Computed values

compound	space group	case	theory	remark	result
amorphous mixed oxide of indium, gallium and zinc in the atomic proportions 5:1:6	-	O atom (bonded to 3 In and 1 Zn; 3.83 Å from the defect) at an O vacancy (charge 0; the missing O was bonded to 4 In; nearest metals In at 1.5 Å, In at 2.1 Å, In at 2.2 Å, In at 2.6 Å and Zn at 3.7 Å)	LAK on r2SCAN geometries	such values missed their lab check; a learned potential made the glass	C_Q (e²qQ/h) of ¹⁷O -0.81 MHz
one adsorbed Ti atom on an Ta(110) substrate	-	-	r2SCAN+rVV10	functionals disagree on its spin	dTS(ad–Ta), shortest, lowest-barrier hop 2.61 angstrom; saddle-point height over the outermost atom of the clean surface, lowest-energy hopping path 2.07 angstrom; net Bader charge at the saddle point of the lowest-energy hopping path 0.54 e; absolute Hirshfeld spin moment of the adatom at the saddle point of the easiest hop 1.71 μ_B
TaN	P6̄2m, hexagonal	H trapped at a vacancy of N, H adjacent to 5 Ta and 2 N, including the cost of creating the N vacancy, relative to gas-phase H₂ and pure nitrogen	r²SCAN	not checked against measurements	solution energy without ZPE correction 3.88 eV; E_sol (with ZPE) 3.92 eV
amorphous ternary oxide containing indium and zinc in a mole ratio of 1 to 1	-	O atom (of a hydroxyl; neighbours Zn at 1.96 Å (which has 4 O), Zn at 2.03 Å (5 O), Zn at 2.07 Å (5 O); H at 1.017 Å; 1.02 Å from the defect) at interstitial H (charge +1; as a hydroxyl; nearest metals Zn at 2.2 Å, Zn at 2.4 Å, Zn at 2.5 Å, In at 2.6 Å and In at 2.7 Å), broadening = 1 eV, energy calibrated to expt. ZnO peak	r2SCAN with a full core hole	such values missed their lab check; a learned potential made the glass; includes a lasting rearrangement of the glass	O K-edge absorption onset at a cross section of 0.25 Mb 533.60 eV; spectral centroid Ec of the oxygen K-edge absorption in the range 528 to 548 eV 539.60 eV; photon energy of the 1st of 3 absorption maxima at the oxygen K edge 536.2 eV; O K-edge XAS peak position (peak 2 of 3) 538.7 eV; O K-edge photoabsorption peak location (no. 3 of 3) 540.0 eV
V₂N	P3̄1m, trigonal	Co_V center	r²SCAN	not checked against measurements	dissolution energy of Co with elemental bulk Co and V as reference states 2.12 eV
a-SiO₂/β-Ga₂O₃(001)	-	mean line of the regular Ga atoms inside the β-Ga2O3 in a stack	PBEsol on HSE06 geometries	one small model of the interface	standard deviation of the initial-state Ga 2p core-level shift across atoms 0.24 eV
gas-phase dissociative ionization e⁻ + SeH(NHMe) → SeH⁺ + NHMe + 2 e⁻	-	-	PBE0-D3(BJ)//ωB97X-D3(BJ)	not checked against measurements	thermochemical reaction threshold ΔE(0 K) 11.93 eV
amorphous In-Ga-Zn oxide (In:Ga:Zn = 1:4:1)	-	Zn atom (bonded to 4 O; 2.53 Å from the defect) at interstitial H (charge -1; as a hydroxyl; nearest metals Ga at 2.4 Å, Zn at 2.5 Å, Zn at 2.5 Å, Ga at 2.8 Å and In at 3.0 Å)	LAK on r2SCAN geometries	such values missed their lab check; a learned potential made the glass; it may ionize in a larger cell; metals trap two of the electrons, and in HSE06 such forms are almost never as stable as charge +1	⁶⁷Zn quadrupole coupling C_Q (eQV_zz/h) 40.3 MHz
V(NMe2)4 adsorbed on α-cristobalite SiO2(101) with 4.9 single silanols per nm²	-	molecular adsorption, coverage 0.61 nm⁻²	RPBE-D3//r2SCAN+rVV10	the same calculation in r2SCAN+rVV10 missed its lab check; at best metastable, as a reacted form is lower in r2SCAN+rVV10	adsorption energy, defined as E(adsorbate/surface) − E(surface) − E(free adsorbate) -0.96 eV
Ru(0001)-p(2×2)-O (θ = 1/4, hcp sites)	-	Ga atom (in CH3Ga; bonded to C, and to 3 Ru of the surface) of reacted GaMe3 (split into CH3Ga (on Ru) and 2 × CH3 (on Ru)), adsorbed at an areal density of 0.99/nm²	PBEsol ΔSCF on r2SCAN+rVV10 geometries	not checked against measurements; other products may be lower	core-level Ga 2p3/2 binding-energy shift (relative to Ga bonded to 3 C in gaseous GaMe3, after adding the adsorbate-free surface's work function) -1.57 eV
gaseous tungsten hexafluoride (WF6)	-	W atom (bonded to 6 F), molecule in vacuo	r2SCAN ΔSCF on r2SCAN+rVV10 geometries	its lab check passed, but lacked some of these elements; its calibration, in a metal, may not carry over; functionals disagree widely; less sure for a transition metal in a compound	W 4f7/2 ionization potential (IP, relative to vacuum, aligned to one experimental line) 45.87 eV
Na	P63/mmc	r2SCAN structure	LAK	-	ρλ along the a axis at constant λ 14.3 ×10⁻¹⁶ Ω m²; resistivity–mean free path product for transport along c, constant-λ approximation 14.3 ×10⁻¹⁶ Ω m²; ρλ product (constant mean free path, from the direction-averaged conductivity) 14.3 ×10⁻¹⁶ Ω m²
gas-phase reaction Ru(EtCp)2 → Ru(cyclo[C(CH2)CHCHCHCH])(EtCp) + CH3	-	-	a collision-limit estimate on CCSD(T)//PBE0-D3(BJ) with Lindemann falloff	not checked against measurements	upper bound on the rate constant as log10(k/s⁻¹), 300 °C, 100 Pa N₂ -11.2
hydroxylated monoclinic ZrO2(-111), with 2.3 terminal OH, 2.3 bridging OH and 2.3 H2O per nm²	-	etch step *Zr + *OH + HF(g) → *Zr-F + H2O(g) (HF turning OH into H2O), lateral cell size: 1.33 nm²	r2SCAN+rVV10	not checked against measurements	pre-reaction adsorption energy (negative = favorable) -0.85 eV; reaction energy from separated reactants to separated products -0.33 eV; reaction energy from separated reactants to separated products at the most favorable site found -0.51 eV; final-state energy relative to the separated reactants (products still adsorbed) -1.53 eV
clean RuAl(110) surface	-	C atom (bonded to H, 2 C and Ru, and to Ru of the surface; one of 2 alike) of intact adsorbed (benzene)(1,3-cyclohexadiene)ruthenium, adsorbed at an areal density of 1.00/nm²	RPBE ΔSCF on r2SCAN+rVV10 geometries	not checked against measurements; partly dissociated, with a bond stretched by over 18%; at best metastable, as a reacted form is lower	core-level C 1s binding-energy shift (relative to C bonded to H, 2 C and Ru in gaseous Ru(C6H6)(chd), 1.42, 1.43 and 2.13 Å from its heavy neighbours, after adding the adsorbate-free surface's work function) -0.07 eV
amorphous Nb2O5	-	reaction Nb-O + H2O → Nb-OH + H-O of one molecule with one Nb-O bond, at one 1.86 Å bond picked for a low transition state and for a low product, with the attacked Nb bonded to 5 O, and the leaving O to 2 Nb at an angle of 110° to the bond, with the molecule beside it, before it reacts	r2SCAN+rVV10	a learned potential made the glass; other bonds change too	Nb(attacked)–O(leaving) distance 1.88 angstrom; r(Nb_attacked–O_molecule) 2.12 angstrom; distance d(O–H) between the molecule's O and the H being transferred 1.02 angstrom; distance of the transferred hydrogen atom from the leaving oxygen atom 2.46 angstrom
4H-SiC	P63mc	Be on C's site, on the quasi-cubic site of C, net spin 2 μB at charge +2 and 3 μB at charge +1, in a metastable form at charge +2	DD-r2SCAN	it has rearranged away from the named sites; one charge is never the lowest (negative U); one vibration describes it poorly; the carrier moves to other atoms on the way, and a lower barrier may exist; such barriers missed their lab check, and real ones can be far lower	Eb (Marcus), electron capture, q = +2 0.49 eV
clean TiN(100) surface	-	reaction Ru(EtCp)(dmpd) → Ru(dmpd)* + EtCp* (Ru(EtCp)(dmpd) = (2,4-dimethylpentadienyl)(ethylcyclopentadienyl)ruthenium) at a full inhibitor layer of butylphosphonic acid (bound by BuPO3H2 → PC4H10O3* + ½ H2; 5.6 per nm²), surface cell area 1.78 nm², p = 10 Pa	transition-state theory on rev-vdW-DF2//r2SCAN+rVV10	not checked against measurements; a surface atom is drawn up, over an unknown barrier; from a constrained structure, not a true saddle; its electronic state is in doubt; the final products' energy is unknown; with estimated vibrations	log10 of the net turnover frequency in s⁻¹ at 150 °C, neglecting competing reactions -132.1; log10 of the net turnover frequency in s⁻¹ at 250 °C, neglecting competing reactions -107.1; log10 of the net turnover frequency in s⁻¹ at 350 °C, neglecting competing reactions -90.0
single Mg atom on freestanding pristine monolayer 1T-PtSe₂	-	-	rev-vdW-DF2 on r2SCAN+rVV10 geometries	not checked against measurements; may not be converged; a trap on the path costs more to leave	penetration barrier through the sheet from the landing site 1.07 eV
threefold-coordinated C atom with one dangling bond and three Si neighbours, near the interface between SiO₂ and the polar (0001) and (000-1) faces of 4H-SiC (model no. 3)	-	0.8 Å into the 4H-SiC from interface 2, the C face, (000-1), of 4H-SiC against SiO2, total charge 0, reaction: C-H → bare C + H in a nearby bond	HSE06	one path at one site in one model; the bonds that change differ from those named; this method missed its lab check	activation energy of the forward reaction 3.68 eV; reverse barrier 0.36 eV; EFS − EIS 3.32 eV
hydrogenated amorphous silicon carbonitride (SiCN:H) with 39% H (modelled as Si36N22C28H54)	-	one CO2 molecule, at one cell's lowest site, centred 2.77 Å from the nearest atom of the undisturbed glass, closest contact O to H 2.52 Å	r2SCAN on r2SCAN+rVV10 geometries	not checked against measurements; the glass is a bond-switching model; for the intact gas, which may also react with the glass	incorporation energy relative to the isolated gas species (negative if bound) -0.18 eV
amorphous HfO₂/amorphous SiO₂ heterostructure	-	Hf atom (bonded to 6 O at 2.06 to 2.29 Å; 0.0 Å from the defect's centre; 2.0 Å into the amorphous HfO2 from the interface) at a regular Hf atom (as a self-trapping site) (charge -1; spin moment 1 μB; 2.0 Å into the amorphous HfO2 from the interface) in a stack	PBEsol ΔSCF on HSE06 geometries	atoms' shifts narrowly missed their lab check; one small model of the interface; includes a wider rearrangement of the stack; the frozen core made Hf's shifts 21% too large in test molecules	Hf 4f ΔBE (initial-state part, ref. mean BE inside a-HfO₂ without the defect) -0.37 eV; final-state term in ΔEB(Hf 4f), taking the interior mean of the defect-free amorphous HfO₂ as zero -0.36 eV
TiAl	P4/mmm, tetragonal	interstitial oxygen (Oᵢ) diffusion	r2SCAN+rVV10 on rescaled r2SCAN geometries	not checked against measurements; run without spin, though r2SCAN would give the crystal moments; a lower path may have been missed; reaching this path from the most stable site may cost more	diffusion barrier in the (001) plane without zero-point correction 1.33 eV; ZPE-corrected (001) in-plane migration barrier (ZPE from r2SCAN) 1.29 eV
amorphous In-Ga-Zn oxide (In:Ga:Zn = 2:1:3)	-	O atom (neighbours Zn at 2.02 Å (which has 4 O), In at 2.21 Å (5 O), In at 2.21 Å (4 O), In at 2.23 Å (6 O); 3.27 Å from the defect) at an O vacancy (charge +1; the missing O was bonded to 2 In and 2 Zn; nearest metals Zn at 2.0 Å, In at 2.0 Å, In at 2.4 Å, Zn at 2.8 Å and In at 3.4 Å)	LAK on r2SCAN geometries	not checked against measurements; a learned potential made the glass; it may ionize in a larger cell; this form is never the stable one in HSE06	contact hyperfine parameter for O-17 -102 MHz; smallest-magnitude principal value of the ¹⁷O hyperfine tensor -91.0 MHz; principal ¹⁷O HFCC (middle in magnitude) -92.0 MHz; largest-magnitude principal value of the ¹⁷O hyperfine tensor -122 MHz
MgRh6P4	P-6m2	r2SCAN structure	HSE06	-	ρλ along the a axis at constant λ 27.3 ×10⁻¹⁶ Ω m²; resistivity–mean free path product for transport along c, constant-λ approximation 25.8 ×10⁻¹⁶ Ω m²; ρλ product (constant mean free path, from the direction-averaged conductivity) 26.8 ×10⁻¹⁶ Ω m²
H/Si(001)-(2×1) with rebonded SB-type steps	-	reaction Ge2H6(g) + H* → GeH3* + GeH4(g) (exchange with a surface group; the molecule's Ge atom gives one of its own H atoms to the leaving group, and takes the surface's) at a surface Si atom that is rebonded to a step, 4.73 nm² simulation cell	ωB97M-V//r2SCAN+rVV10 with a CCSD(T) cluster correction	not checked against measurements	adsorption energy prior to reaction, negative for binding -0.49 eV; reaction energy from separated reactants to separated products -0.17 eV; reaction energy excluding product desorption (separated reactants to adsorbed products) -0.47 eV; desorption energy of the gaseous product 0.30 eV
MoFCl₂⁻(g) → MoFCl⁻(g) + Cl(g)	-	-	ωB97M-V//ωB97X-D3(BJ)	not checked against measurements	energy change on dissociation at 0 K 4.35 eV
rutile TiO₂ supercell (8 formula units) with 1 Ge substituting for Ti	-	epitaxial (110) film fully strained on MoO₂, monoclinic Cm phase	LDA	not checked against measurements; for one orientation of the dopants	elastic strain energy relative to the stress-free state 165.8 meV per formula unit; average in-plane normal stress (positive in tension) -6.3 GPa; in-plane lattice-mismatch strain via basal parameter a (negative if compressive) 6.21 %; in-plane lattice-mismatch strain via c (negative if compressive) -5.42 %
isolated neutral Rh–La atom pair	-	lowest-energy spin-unrestricted solution found	scalar-relativistic Hartree-Fock	unlike r2SCAN's	net number of unpaired spins at a separation of 0.7 Å 4; net number of unpaired spins at a separation of 0.8 Å 4; net number of unpaired spins at a separation of 0.9 Å 2
gas-phase DEA reaction CoF(CO)₂ + e⁻ → Co(CO)₂ + F⁻	-	-	CCSD(T)//ωB97X-D3(BJ)	not checked against measurements	thermochemical reaction threshold ΔE(0 K) 1.15 eV
amorphous mixed oxide of indium, gallium and zinc in the atomic proportions 10:1:1	-	In atom (neighbours O at 2.04, 2.08, 2.19, 2.21 and 2.23 Å; nearest metal Ga at 3.11 Å; 4.12 Å from the defect) at interstitial H (charge 0; as H on metal; nearest metals Zn at 1.7 Å, In at 2.2 Å, In at 2.8 Å, In at 3.0 Å and Ga at 3.2 Å)	LAK on r2SCAN geometries	a learned potential made the glass; the structure isn't a minimum in HSE06; the isotropic part lacks core polarization; this form is never the stable one in HSE06	¹¹⁵In Fermi contact hyperfine coupling -80.0 MHz; principal hyperfine parameter Aii of ¹¹⁵In (smallest in magnitude) -73.9 MHz; middle eigenvalue of the In-115 hyperfine matrix (ordered by magnitude) -81.9 MHz; ¹¹⁵In hyperfine interaction along the principal axis of strongest coupling -84.2 MHz
AlN	P6₃mc, hexagonal	Ge on Al's site at the I1 stacking fault on (0001), charge state +1	PBEsol on r2SCAN geometries	not checked against measurements	dopant segregation energy at the site closest to the fault plane, taken from the side of the polar fault with the lower dopant energy, negative values meaning segregation is favored 0.050 eV; minimum segregation energy over sites near the planar fault, for the side of the polar fault on which the defect has the lower energy, negative if bound to the fault 0.005 eV